At the r²SCAN+rVV10 on rescaled rev-vdW-DF2 geometries level, substitutional Ta at a lattice site 5.2 Å below the ferromagnetic Ni(100) surface (remark: the same calculation in rev-vdW-DF2 missed its lab check on pure metals) shows a substitution energy (Ta taken from solid Ta, Ni returned to ferromagnetic solid Ni) of -0.57 eV.